First-principles data

bare β-Si3N4(10-10), B atom (bonded to 3 Cl, and to N of the surface) of intact adsorbed BCl3, coverage 0.76 per nm²
functional: r2SCAN+rVV10
remark: at best metastable, as a reacted form is lower; a bond of the surface opens
minimum B–Cl bond length: 1.72 Å
longest B-Cl bond distance: 2.03 Å
adsorbate–surface B–N bond length: 1.55 Å
vertical position with respect to the top non-H surface atom prior to adsorption: 2.0 Å